DFT results

Task: estimate the r2SCAN meta-GGA result for the C_Si defect in zinc-blende silicon carbide (most stable configuration of each charge state) (remark: not checked against measurements).
Answer: one third of the trace of the isotropic elastic dipole tensor, Tr(P)/3, in the 0 charge state (positive if the defect expands the lattice) -13.7 eV

Task: estimate the r2SCAN meta-GGA result for Hg on C's site in C (Fd-3m) (in its lowest form at each charge).
Answer: triply degenerate eigenvalue of the elastic dipole tensor (q = +1, E_F = E_v, > 0 for dilatation of the crystal) 47.1 eV

Q: What does HSE06 hybrid DFT give for Ni on B's site in BN (F-43m) (in its lowest form at each charge) (remark: not checked against measurements)?
A: The one third of the trace of the isotropic elastic dipole tensor, Tr(P)/3, in the 0 charge state (positive if the defect expands the lattice) is 21.5 eV.

Task: estimate the DFT (PBEsol) result for the Ir_Al defect in B2 ruthenium aluminide (#221) (remark: not checked against measurements).
Answer: isotropic elastic dipole (positive for lattice expansion) 3.3 eV